[DFT (r2SCAN)] MgF₂ (Pbcn), (110) slab, F termination above Mg: energy of occupied surface states above the valence band maximum = 0.75 eV, lowest empty surface level below the bottom of the conduction band = 0.11 eV, directionally averaged tensile surface stress = -0.1 N/m
[r2SCAN+rVV10 with HSE06 band edges] PtTeSe4 (C2/m), Te vacancy, in the growth that favours it most (remark: further charges may be stable): defect formation energy of the 0 charge state for EF at the valence band edge = 1.24 eV, defect formation energy of the -1 charge state for EF at the valence band edge = 1.29 eV, defect formation energy of the -2 charge state for EF at the valence band edge = 1.63 eV, defect formation energy of the -3 charge state for EF at the valence band edge = 2.47 eV, defect formation energy of the -4 charge state for EF at the valence band edge = 2.92 eV
[hybrid DFT (HSE06)] MnC₆O₆N₂H₆S₂F₆ (P1̄), (021) slab, ON termination above F, from the bulk band edges: ionization potential (IP) = 7.67 eV
[r2SCAN+rVV10] Ag₂GeTe₂S (Cmc2₁), (110) slab, GeTeS termination above Ag: outward displacement of the outermost Te atoms relative to the slab centre = 0.15 Å, outward displacement of the outermost Ge atoms relative to the slab centre = -0.56 Å, outward displacement of the outermost S atoms relative to the slab centre = 0.07 Å
[DFT (r2SCAN)] Ti4VIn3 (P4/mmm), (001) surface, ending in Ti over V: work function φ = 3.38 eV
[r2SCAN with HSE06 band edges] YBO₂Se (Cmc2₁), Se vacancy defect (v_Se) (remark: further charges may be stable): no. of unpaired e⁻ (charge +2) = 0.00, no. of unpaired e⁻ (charge +1) = 1, no. of unpaired e⁻ (charge 0) = 0.00
[DFT (r2SCAN)] La₂Pd₄InGa₃ (P4̄m2), (001) slab, La termination above Pd: work function φ = 2.30 eV
[hybrid DFT (HSE06)] Ag2GaAlTe4 (I-4), Mg on Ga's site: (0/1-) thermodynamic transition level above the valence band edge = 0.05 eV, (0/1-) thermodynamic transition level below the conduction band edge = 1.59 eV
[DFT (r2SCAN)] C15 LuRh₂, (311) slab, half a layer of Rh termination above Lu: directionally averaged tensile surface stress = 2.4 N/m
[hybrid DFT (HSE06)] SrBiMnFeO₆ (R3), (112̄0) slab, 2 O termination above O, from the bulk band edges: electron affinity χ = 4.57 eV
[r2SCAN+rVV10 with HSE06 band edges] Al₂TeSe₂ (I4₁md), substitutional Si on the Al site (Si_Al), in the growth that favours it most (remark: further charges may be stable): defect formation energy of the +1 charge state for EF at the valence band edge = -0.49 eV, defect formation energy of the 0 charge state for EF at the valence band edge = 1.52 eV, defect formation energy of the -1 charge state for EF at the valence band edge = 3.37 eV
[DFT (r2SCAN)] MgZnS2 (P-4m2), (100) surface, ending in ZnS over MgS, from the bulk band edges: ionization potential (IP) = 6.88 eV
[r2SCAN+rVV10 with HSE06 band edges] Cu2Al2Te3Se (C2), Te on Se's site, in the growth that favours it most: defect formation energy of the 0 charge state for EF at the valence band edge = 0.00 eV
[r2SCAN+U] NiSeO₄ (Cmcm), (001) slab, half a layer of Ni termination above O, from the bulk band edges: ionization potential (IP) = 7.03 eV
[DFT (r2SCAN)] monoclinic ZrO₂, substitutional Ca on the Zr site adjacent to substitutional Nb on the Zr site (Ca_Zr–Nb_Zr) (remark: the host may rearrange around Ca_Zr–Nb_Zr(+1); the host may rearrange around Ca_Zr(0)): binding energy of the complex for (Ca_Zr–Nb_Zr)¹⁺ from Ca_Zr⁰ + Nb_Zr¹⁺ (positive means attraction) = 0.19 eV
[r2SCAN+U] TiV₃O₉ (Cc): NN V–O separation = 1.68 Å, NN Ti–O separation = 1.92 Å